First-principles data

Ru(0001), with a quarter layer of O in hcp hollows (2×2), C atom (bonded to 2 H, O and C; one of 4 alike) of intact adsorbed Si(OEt)4, coverage 0.99 per nm² by PBEsol ΔSCF on r2SCAN+rVV10 geometries (remark: not checked against measurements; the hole is probably overscreened in this small cell) -> core-level C 1s binding-energy shift (relative to C bonded to 2 H, O and C in gaseous Si(OEt)4, after adding the adsorbate-free surface's work function) -0.45 eV